Computed values

Compound; Space group; Functional; Remark; Result; experiment
tetragonal dimanganese antimonide; -; LAK; not the ground state; magnetization M 2.55 μ_B/atom; saturation moment per atom 0.633 μB
tetragonal BaSnHfZrO6; I-4; MACE-MPA-0 (machine-learned potential); without LO-TO splitting; highest phonon wavenumber at q = 0 (without LO–TO splitting) 747 cm⁻¹; -